{"compound": "2H-AlN", "system": "V_Al defect, charge -1, spin 1, about Cs symmetry, nucleus: Al with 4 N at 1.87 to 1.90 Å, 1.87 Å from the atom with the most spin", "method": "DFT-HSE06", "remark": "the isotropic part lacks core polarization", "principal ²⁷Al hyperfine value (smallest in size) [MHz]": -12.8, "principal ²⁷Al hyperfine value (middle in size) [MHz]": -14.0, "principal ²⁷Al hyperfine value (largest in size) [MHz]": -14.5}
{"compound": "α-Al2O3", "space_group": "R-3c, no. 167", "system": "Ge_Al defect, charge -2, spin 1/2, about C3 symmetry, nucleus: Al with 6 O at 1.86 to 1.97 Å, 3.21 Å from the atom with the most spin", "method": "DFT-HSE06", "remark": "this charge is never the stable one; the isotropic part lacks core polarization", "principal ²⁷Al hyperfine value (smallest in size) [MHz]": -2.61, "principal ²⁷Al hyperfine value (middle in size) [MHz]": -4.26, "principal ²⁷Al hyperfine value (largest in size) [MHz]": -4.26}